1. Na2Li2PbSb2(10-11) slab (space group R-3m), 8.4 Å thick: hybrid DFT (HSE06) avg. NN distance r_NN 2.855 Å, height difference between the highest and lowest nuclei in the film 6.335 Å, shortest nearest-neighbor distance 2.679 Å